At the LAK on r²SCAN geometries level, an O atom (bonded to 1 In, 1 Ga and 1 Zn; to 1 In, 2 Ga and 1 Zn without the defect; 2.06 Å from the defect) at an O vacancy (charge +2; the missing O was bonded to 1 In, 1 Ga and 1 Zn; nearest metals Zn at 1.8 Å, Ga at 2.0 Å, In at 2.6 Å, In at 3.3 Å and In at 3.4 Å) in non-crystalline In–Ga–Zn oxide with [In]:[Ga]:[Zn] = 3:1:2 (remark: such values missed their lab check; a learned potential made the glass; the structure isn't a minimum in HSE06) shows a ¹⁷O quadrupole coupling C_Q (eQV_zz/h) of 6.02 MHz.

According to collision-limit rate theory on CCSD(T)//ωB97X-D3(BJ), the vapor-phase conversion of AlHF2 and BH3 into AlH2F and BH2F by exchange of ligands (remark: not checked against measurements; no saddle was found, and the real rate may be far lower; the pair may be trapped as a complex) has a log10 rate constant (upper bound, cm3 molecule-1 s-1, 100 °C, high-P limit) of -14.5, a log10 rate constant (upper bound, cm3 molecule-1 s-1, 200 °C, high-P limit) of -13.3, a log10 rate constant (upper bound, cm3 molecule-1 s-1, 300 °C, high-P limit) of -12.4 and a log10 rate constant (upper bound, cm3 molecule-1 s-1, 400 °C, high-P limit) of -11.9.

At the PBEsol ΔSCF on r²SCAN+rVV10 geometries level, a C atom (bonded to N and 3 C; C-N 1.44 Å, C-C 1.54 Å) of intact adsorbed W(NtBu)2(NMe2)2 on bare TiSi2 (001) substrate (C54 phase) (coverage 0.64 per nm²) (remark: not checked against measurements; the thin slab distorts; the surface is metastable, as it has a lower form; partly dissociated, with a bond stretched by over 18%; a bond of the surface opens) shows a core-level C 1s binding-energy shift (relative to C bonded to N and 3 C in gaseous W(NtBu)2(NMe2)2, after adding the adsorbate-free surface's work function) of -0.94 eV.

According to DD-PBE0 on HSE06 geometries, Li on Al's site next to interstitial H in wurtzite AlN (P63mc) (charge +1, spin 1, about Cs symmetry, nucleus: Al with 4 N at 1.87 to 1.90 Å, 1.9 Å from the atom with the most spin, mean of 4 alike) (remark: the ground state is unsure; the isotropic part lacks core polarization) has an a_iso(²⁷Al) of -13.9 MHz and a b(²⁷Al) = (A_∥ − A_iso)/2 of 0.55 MHz.

At the LAK with a full core hole on r²SCAN geometries level, an O atom (neighbours Ga at 1.81 Å (which has 4 O), In at 2.14 Å (5 O), In at 2.17 Å (4 O); 3.38 Å from the defect) at an O vacancy (charge 0; the missing O was bonded to 3 In; nearest metals In at 1.8 Å, In at 2.0 Å, In at 2.5 Å, Zn at 3.4 Å and Ga at 3.5 Å) in amorphous In-Ga-Zn oxide (In:Ga:Zn = 2:3:1) (remark: such values missed their lab check; a learned potential made the glass) shows a defect-induced shift of the same atom's O K-edge onset of -0.32 eV and an O K-edge XANES centroid shift (same atom, with defect minus without) of 0.52 eV.

According to DD-r²SCAN, lanthanum incorporated on the hafnium sublattice (La_Hf) in polar orthorhombic HfO2 (Pca2_1, no. 29) (net spin 1 μB at charge 0 and 0 μB at charge -1) (remark: the same atoms are lower as another defect) has a (0/-1) CTL above the VBM of 1.16 eV and a (0/-1) CTL below the CBM of 5.72 eV.

According to RPBE ΔSCF on r²SCAN+rVV10 geometries, a surface Ta atom (bonded to 5 N, and to O of the adsorbate; 0.7 Å below the adsorbate-free surface's top heavy atom; one of 2 alike) beside intact adsorbed W(CO)6 on clean c-TaN(100) with a distorted structure (coverage 0.65 per nm²) (remark: its lab check passed, but had no case like this; the thin slab distorts; the surface is metastable, as it has a lower form; a lower magnetic state wasn't used; the slab is probably too thin, so it may be 0.4 eV off) has a tantalum 4f7/2 core-electron binding energy shift (ΔCEBE) from the same level in the substrate of 0.02 eV.

At the r²SCAN+rVV10 level, a slab model of the monoclinic ZrO2 (-111) surface (P21/c, free-standing, 6 cation layers) (bare, doped with 2 N for O and 1 O vacancy per 44 Å² cell, dopants in the middle layers) (remark: not checked against measurements) shows an average change in bond vectors upon doping, cation layer 1 counted inward from the surface, mean over both sides of 0.05 Å, an average change in bond vectors upon doping, cation layer 2 counted inward from the surface, mean over both sides of 0.09 Å and an average change in bond vectors upon doping, cation layer 3 counted inward from the surface, mean over both sides of 0.23 Å.